Q: What does GGA-PBE give for Ga2AlAs3 [Imm2] (+0.8% uniaxial strain along [010])?
A: The first-shell Ga bond distance (max.) is 2.498 Å and the mean lateral strain ε_lat is -0.181 %.

Task: estimate the GGA-PBEsol result for scandium gallium nitride (Sc₂GaN₃) [#71] ([100] axis strained uniaxially by +2.4%).
Answer: first-shell Ga bond distance (max.) 2.214 Å and mean lateral strain ε_lat -0.500 %

Task: estimate the GGA-PBEsol result for ordered Ga₀.₂₅Al₀.₇₅N [#8] (biaxially strained by -0.5% in the (001) plane).
Answer: first-shell Ga bond distance (max.) 1.948 Å and εzz (z normal to the (001) plane) 0.356 %

Task: estimate the GGA-PBEsol result for ordered TiGa₀.₅Al₀.₅ [#65] (biaxially strained by +1.5% in the (100) plane).
Answer: first-shell Ga bond distance (max.) 2.841 Å and εzz (z normal to the (100) plane) -1.050 %

Task: estimate the GGA-PBE result for ordered In₀.₅Ga₀.₅N [#31] (biaxially strained by +2% in the (001) plane).
Answer: first-shell Ga bond distance (max.) 2.051 Å and εzz (z normal to the (001) plane) -1.255 %

Task: estimate the GGA-PBEsol result for ordered Ga₀.₅Al₀.₅As [#8] ([100] axis strained uniaxially by -1.5%).
Answer: first-shell Ga bond distance (max.) 2.465 Å and mean lateral strain ε_lat 0.328 %

Task: estimate the GGA-PBEsol result for ordered In₀.₅Ga₀.₅Se [#23] ([010] axis strained uniaxially by -1%).
Answer: first-shell Ga bond distance (max.) 3.378 Å and mean lateral strain ε_lat 0.227 %

Q: What does GGA-PBE give for InGa2P3 [Cmc21] (+1% uniaxial strain along [100])?
A: The first-shell Ga bond distance (max.) is 2.420 Å and the mean lateral strain ε_lat is -0.210 %.

Q: What does GGA-PBEsol give for indium gallium nitride (In₂GaN₃) [#6] ([010] axis strained uniaxially by +2.4%)?
A: The first-shell Ga bond distance (max.) is 2.029 Å and the mean lateral strain ε_lat is -0.727 %.

Task: estimate the GGA-PBEsol result for ordered Ga₁.₅Al₀.₅O₃ [#8] ([001] axis strained uniaxially by -1.5%).
Answer: first-shell Ga bond distance (max.) 2.082 Å and mean lateral strain ε_lat 0.497 %

Q: What does GGA-PBE give for InGaAlN3 [Cc] (+0.8% uniaxial strain along [010])?
A: The first-shell Ga bond distance (max.) is 1.985 Å and the mean lateral strain ε_lat is -0.205 %.

Q: What does GGA-PBEsol give for gallium aluminum arsenide (Ga₂Al₅As₇) [#5] (biaxially strained by -3% in the (100) plane)?
A: The first-shell Ga bond distance (max.) is 2.449 Å and the εzz (z normal to the (100) plane) is 2.719 %.